When Ag-doped Σ5 (310)[001] symmetric tilt grain boundary of bcc W (solute coverage of one atom per 0.79 nm²) is calculated with GGA-PBEsol (remark: the same calculation in r2SCAN missed its lab check), the solute binding energy at the most stable site relative to a substitutional site in bulk W, negative if bound is -0.84 eV.